Formula & Space group & Case & Theory & Result \\
\hline
Ag2AuIn3Sn2 & Pm & on the lattice of Ag2CuIn3Sn2 & TPSS & density of states N(E) averaged over approximately EF ± 0.2 eV 0.349 states/eV per atom \\
Cu2TlSe2 & I4/mmm, #139 & under biaxial strain of -2.4% in the (100) plane & DFT-PBE & density of states N(E) averaged over approximately EF ± 0.2 eV 0.509 states/eV per atom; energy difference ΔE with respect to the unstrained lattice 5.602 meV per atom; mean in-plane stress σ∥ (positive = tensile) -1.743 GPa \\
Ta2WGe6 & C222, #21 & -3% axial strain in the [100] direction & rSCAN & density of states N(E) averaged over approximately EF ± 0.2 eV 0.279 states/eV per atom \\
ordered InP0.5Sb0.5 & P4/mmm, #123 & - & DFT-PBE & density of states N(E) averaged over approximately EF ± 0.2 eV 0.572 states/eV per atom; avg. Fermi velocity vF 7.446 10⁵ m/s \\